DFT results

Q: What does DFT-PBEsol give for the Mg$_\text{Nb}$ defect in bcc columbium (remark: this method makes the host too soft in shear; this method missed its lab check)?
A: The dE_f/dε for biaxial strain in the (110) plane, tension positive is -9 meV/% and the strain coefficient of the formation energy for uniaxial stress along [100], tension positive is -6 meV/%.